Crystal & Space group & Case & Method & Remark & Nearest-neighbor Mg–Ge distance [angstrom] & Mg–Ge distance (2nd to 4th nearest Ge atoms) [angstrom] \\
\hline
zinc-blende GeSi & F-43m & Mg on Si's site, ordered model, neutral, 2 unpaired electrons & DFT (r2SCAN) & rough, as its electronic state depends on the k-points & 2.50 & 2.57 \\